- Sc4Zr2Cr2ON [I4/mmm]: DFT-PBEsol density 4.960 g/cm³, mean distance to the nearest neighbour 2.333 Å, lattice constant a 6.054 Å, lattice constant c 9.068 Å, mean distance from the Cr site to its 12 nearest neighbours 3.087 Å